DFT results

| Formula | Space group | Case | Functional | Remark | Result | measured |
|---|---|---|---|---|---|---|
| tetragonal Pb2SnSrTe4 | P4/mmm, tetragonal | - | MACE-MPA-0 (machine-learned potential) | - | V/N 35.5 A^3/atom | - |
| monoclinic IrO4Rb4 | C2/m, monoclinic | - | DFT (PBEsol) | - | lowest zone-center optical phonon frequency (negative if imaginary) 73.56 cm^-1 | - |
| rhombohedral Al2Na5 | R-3m, rhombohedral | - | BEEF-vdW | - | D(E) averaged from about 0.2 eV below to about 0.2 eV above EF 0.502 states/eV per atom | - |
| monoclinic KNa2OPS3 | Cm, monoclinic | - | hybrid DFT (HSE06) | - | lowest zone-center optical phonon frequency (negative if imaginary) 78.06 cm^-1 | - |
| rhombohedral Ag2Cl6KY | R-3, rhombohedral | - | DFT (PBEsol) | doubtful | harmonic mean of the directional hole effective masses 3.433 m_0 | - |
| tetragonal MgSc4Zr | P4/mmm, tetragonal | - | DFT (PBEsol) | - | bulk resistivity × MFP, basal plane 12.42 10⁻¹⁶ Ω m²; c-axis resistivity scaling figure of merit (ρ0λ) 28.60 10⁻¹⁶ Ω m²; ν_VRH 0.278; longitudinal sound velocity vl (polycrystalline) 5.311 km/s; polycrystalline shear wave velocity 2.943 km/s; Debye characteristic temperature from elastic data 343.1 K | - |
| cubic MgOSr3 | Pm-3m, cubic | - | OFR2 | - | D(E) averaged from about 0.4 eV below to about 0.4 eV above EF 0.686 states/eV per atom | - |
| rhombohedral Au4CaSb2 | R-3m, rhombohedral | - | PET-OMAD-S (machine-learned potential) | - | V/N 21.3 A^3/atom | - |
| monoclinic HfPtSSe3Te2Zr | Cm, monoclinic | - | PET-OMat-S+D3(BJ) (machine-learned potential) | - | ΔEf -0.87 eV per atom | - |
| orthorhombic NbRu5 | Cmmm, orthorhombic | - | r2SCAN+rVV10 | - | V/N 14.2 A^3/atom | - |
| orthorhombic TiW3 | Immm, orthorhombic | - | DFT (r2SCAN) | - | electron-phonon coupling parameter 0.345; electron mean free path (EMFP) at 300 K 9.511 nm | - |
| rhombohedral V2C (vanadium hemicarbide) | R-3m, rhombohedral | - | DFT (LDA) | - | ΔEf -0.44 eV per atom | V2C (phase not stated): formation enthalpy = -147.5 kJ/mol (298 K) |
| orthorhombic Au2BiCs4Sb | Amm2, orthorhombic | - | DFT (r2SCAN) | - | harmonic mean of the directional hole effective masses 1.311 m_0 | - |
| tetragonal ordered TiIn0.2Al0.8 | P4/mmm, tetragonal | - | rev-vdW-DF2 | - | calculated energy band gap 0.00 eV | - |
| orthorhombic Ba2BiP3Zn4 | C222, orthorhombic | - | HSEsol | - | V/N 21.8 A^3/atom | - |
| trigonal GaGeO3 | P-31m, trigonal | - | DFT (PBEsol) | - | bulk modulus B 126 GPa | - |
| L10 PdPt | - | - | AM05 | - | D(E) averaged from about 0.2 eV below to about 0.2 eV above EF 1.809 states/eV per atom; ⟨vF⟩ 3.462 10⁵ m/s; relative energy E_rel vs. the CuPt-type polymorph 6.62 meV/atom | - |
| hexagonal B8Ta3Zn | P6/mmm, hexagonal | - | r2SCAN+SOC | - | D(E) averaged from about 0.4 eV below to about 0.4 eV above EF 0.233 states/eV per atom | - |
| SrZrO2Te | P4mm | - | WC | - | V/N 20.9 A^3/atom | - |
| tetragonal CuNbNi | I4mm, tetragonal | - | MACE-MPA-0 (machine-learned potential) | without LO-TO splitting | highest optical phonon frequency at Γ 227 cm^-1 | - |
| cubic AgSn2 | Fm-3m, cubic | biaxial ε∥ = -1.6%, (111) plane | hybrid DFT (HSE06) | doubtful | ⟨vF⟩ 11.62 10⁵ m/s; strain energy -3.577 meV/atom | - |
| HfSSe | P3m1 | at 1.5 GPa | r2SCAN+D3(BJ) | - | calculated energy band gap 0.58 eV | - |
| monoclinic Al2SSe2 | Cm, monoclinic | - | r2SCAN+D4 | - | calculated energy band gap 1.66 eV | - |
| tetragonal Cd2Cl2F4InTl | I4mm, tetragonal | - | evGW0@PBEsol | - | calculated energy band gap 3.46 eV | - |